compound & symmetry & method & N(E_F) with SOC [per eV per atom] \\
\hline
NpFe2Ge2 & C2/m & r²SCAN & 0.55 \\